Simulation summary

Calculations on Al in the symmetric tilt Σ3(112)/[1-10] GB of fcc Ir (one segregated atom for every 0.72 nm² of boundary) with r2SCAN meta-GGA (remark: not checked against measurements) yield an energy change on moving the solute from a substitutional site in bulk Ir to its most stable site on either fracture surface of -0.65 eV.

With HSE06 hybrid DFT, we obtain for the Σ83 (119)[1-10] symmetric tilt grain boundary in diamond-cubic Ge (remark: not checked against measurements; a lower structure may exist; may depend on the cell's size) an interfacial work of separation of 1.75 J m⁻².

With harmonic transition-state theory on r2SCAN+rVV10//rev-vdW-DF2, we obtain for the surface reaction C2H4_ads → CH2CH_ads + H_ads on NiAl(110), Al/Ni termination (remark: the same calculation in rev-vdW-DF2 missed its lab check on barriers) a log10(k_f/s⁻¹) at 200 °C of 5.4, a log10(k_f/s⁻¹) at 300 °C of 6.6, a log10(k_f/s⁻¹) at 400 °C of 7.5, a base-10 logarithm of the per-site reverse rate constant in s⁻¹ at 300 °C and unit coverages of 6.5 and a log10 of the reaction probability per incident gas molecule at 300 °C of -4.2.

Calculations on Re replacing Si (ReSi) in beta-Si3N4 (spin magnetic moments of 2 and 1 μB in charge states +1 and 0, respectively) with HSE06 + one-dimensional multiphonon theory (remark: other routes probably dominate; such values missed their lab check badly, and real capture can be far faster) yield a direct multiphonon hole capture cross-section at 300 K, charge state 0 of 7.6e-22 cm², a direct multiphonon hole capture cross-section at 150 K, charge state 0 of 3.8e-22 cm², a direct multiphonon hole capture cross-section at 450 K, charge state 0 of 2.1e-21 cm², a nonradiative hole capture coefficient at 300 K, direct multiphonon emission, for a centre initially in charge state 0 of 8.8e-15 cm³/s and a local Arrhenius activation energy of the cross-section for capturing a hole at charge 0, near 300 K of 0.05 eV.